Calculated properties

Formula & Space group & Case & Functional & Remark & Result \\
\hline
HfZrPtTe$_{6}$ & #8 & - & DFT-LDA & - & N(E) within ~0.2 eV of E$_{F}$ 0.180 states/eV per atom \\
LaNi$_{2}$PN & #63 & - & r2SCAN meta-GGA & - & formation enthalpy -0.94 eV per atom \\
Cs$_{2}$SrOsO$_{6}$ & #225 & - & DFT (PBEsol) & doubtful: two programs disagree under PBEsol & computed E$_{g}$ 1.17 eV \\
SrTiF$_{5}$ & #15 & at 6 GPa & r2SCAN+D3(BJ) & - & maximum spin magnetic moment on a single atom 0.741 μ_B \\
LiNbO3-type ZnGeO$_{3}$ & #161 & under uniaxial strain of +1% in the [11$\bar{2}$0] direction & r2SCAN meta-GGA & - & strain energy 0.964 meV/atom; uniaxial tensile stress (negative in compression) 3.269 GPa \\
LiHSe & #160 & - & r2SCAN meta-GGA & doubtful: it relaxed to a cell whose proportions differ from the given one's by over 8% & formation enthalpy -0.69 eV per atom \\
Ca$_{2}$MgO$_{3}$ & #164 & - & DFT (PBEsol) & - & lowest zone-centre optic mode frequency (negative when imaginary) 162.4 1/cm; average ε$_{∞}$ 3.770; zero-frequency electronic refractive index (directional average) 1.942; birefringence (n$_{e}$ − n$_{o}$) -0.003 \\
Cu$_{2}$Ga$_{2}$SSe$_{3}$ & #5 & - & DFT (PBEsol) & - & lowest zone-centre optic mode frequency (negative when imaginary) 65.05 1/cm \\
In$_{4}$PBi$_{2}$Sb & #115 & - & r2SCAN meta-GGA & - & mass density 6.253 g/cm³; average distance from each atom to its closest neighbor 2.780 angstrom; unit-cell edge length a 4.587 angstrom; length of lattice vector c 13.00 angstrom; Bi-site bond length averaged over the 4 nearest neighbours 2.883 angstrom \\
V3Ru2Ir & C2/m & on the lattice of V3Co2Ir & PET-OMat-S (machine-learned potential) & - & lowest zone-centre optic mode frequency (negative when imaginary) 85.41 1/cm \\
NaSr$_{2}$AcTe$_{2}$Se$_{2}$ & #10 & under uniaxial strain of +1% in the [010] direction & DFT (PBEsol) & - & average volume per atom 32.7 Å³/atom \\
CSiGe$_{2}$ & #25 & - & HSE06 hybrid DFT & - & formation enthalpy 0.46 eV per atom \\